Formula	Symmetry	Case	Method	⁷⁵As nuclear quadrupole coupling constant [MHz]	Quadrupolar asymmetry parameter ηQ	Atomic spin population (Voronoi partitioning) [electrons]	net s-electron spin within the atom's projector augmented-wave sphere [electrons]	Spin-up minus spin-down p occupation in the atom's PAW sphere [electrons]
zinc-blende GaAs	F-43m	interstitial As, charge 0, spin 1/2, about Cs symmetry, nucleus: As with 4 Ga at 2.42 to 2.46 Å, 4.03 Å from the atom with the most spin, mean of 2 alike	HSE06 hybrid DFT	-13.2	0.87	0.011	0.001	0.005